Computed values

DFT-PBEsol run on TiGeO4 [Cmmm, orthorhombic], using the SnGeO4 cell parameters finished: mean distance to the nearest neighbour = 1.968 Å, mean distance from the Ti site to its 6 nearest neighbours = 2.001 Å
DFT-PBEsol run on Pd3AuSn2 [P-3m1, trigonal], +2% axial strain along [1-100] at fixed cross-section finished: mean distance to the nearest neighbour = 2.735 Å, shortest distance from Sn to its first shell of neighbours = 2.677 Å, longest distance from Sn to its first shell of neighbours = 3.160 Å
DFT-PBEsol run on CaPb [I4/mmm], on the lattice of CaIn finished: mean distance to the nearest neighbour = 3.299 Å, mean distance from the Pb site to its 10 nearest neighbours = 3.356 Å
DFT-PBEsol run on 24R-SiC, +1% (0001) biaxial strain, out-of-plane dimension fixed finished: mean distance to the nearest neighbour = 1.895 Å, shortest distance from Si to its first shell of neighbours = 1.893 Å, longest distance from Si to its first shell of neighbours = 1.903 Å
DFT-PBEsol run on HfTi3N4 [C2/m, monoclinic], +2.4% (100) biaxial strain, out-of-plane dimension fixed finished: mean distance to the nearest neighbour = 2.125 Å, shortest distance from Hf to its first shell of neighbours = 2.183 Å, longest distance from Hf to its first shell of neighbours = 2.306 Å
DFT-PBE run on As2Te3, 2D sheet finished: mean distance to the nearest neighbour = 2.732 Å, height between the outermost atoms = 6.084 Å, lattice constant a = 4.046 Å, lattice constant b = 10.26 Å, mean distance from the Te site to its first shell of neighbours = 2.798 Å
DFT-PBE run on AgAuAl [R3m], on the lattice of AgCuAl finished: mean distance to the nearest neighbour = 2.625 Å, mean distance from the Au site to its 12 nearest neighbours = 2.805 Å
DFT-PBE run on Ti2NbAl5 [Pmm2, orthorhombic], -3% (100) biaxial strain, out-of-plane dimension fixed finished: mean distance to the nearest neighbour = 2.718 Å, shortest distance from Al to its first shell of neighbours = 2.685 Å, longest distance from Al to its first shell of neighbours = 2.897 Å
DFT (r2SCAN) run on CaMgHf2P4 [P4/mmm], +6.75% shear strain between [110] and [001] finished: mean distance to the nearest neighbour = 2.668 Å, shortest distance from Mg to its first shell of neighbours = 2.668 Å, longest distance from Mg to its first shell of neighbours = 2.692 Å
DFT (LDA) run on Sc2Se2Te, 2D sheet finished: mean distance to the nearest neighbour = 2.656 Å, height between the outermost atoms = 6.395 Å, lattice constant a = 3.899 Å, mean distance from the Sc site to its 6 nearest neighbours = 2.776 Å
DFT (r2SCAN) run on Hf3ZrO8 [P-42m, tetragonal], -3% axial strain along [001] at fixed cross-section (remark: doubtful: two programs disagree under PBEsol) finished: mean distance to the nearest neighbour = 2.067 Å, shortest distance from Zr to its first shell of neighbours = 2.089 Å, longest distance from Zr to its first shell of neighbours = 2.089 Å
DFT-PBE run on VW [Cmmm], -4.5% biaxial strain in the (001) plane, other dimensions held finished: mean distance to the nearest neighbour = 2.589 Å, shortest distance from W to its first shell of neighbours = 2.589 Å, longest distance from W to its first shell of neighbours = 2.607 Å